DFT results

r2SCAN+rVV10 run on AgSeS5 (#2) finished: mean Bader basin volume (Ag) = 20.2 Å³, mean Bader basin volume (Se) = 26.6 Å³, mean Bader basin volume (S) = 25.6 Å³
r²SCAN run on intermetallic La3Pd4Ag2 (#12) finished: mean Bader basin volume (La) = 22.7 Å³, mean Bader basin volume (Pd) = 23.0 Å³, mean Bader basin volume (Ag) = 22.3 Å³
r²SCAN run on Pd8Sn2Se (palladium tin selenide) (#12) finished: mean Bader basin volume (Pd) = 16.8 Å³, mean Bader basin volume (Sn) = 15.8 Å³, mean Bader basin volume (Se) = 15.6 Å³
r²SCAN run on intermetallic YMgNiPd (#216) finished: mean Bader basin volume (Y) = 14.6 Å³, mean Bader basin volume (Mg) = 6.3 Å³, mean Bader basin volume (Ni) = 22.9 Å³, mean Bader basin volume (Pd) = 27.8 Å³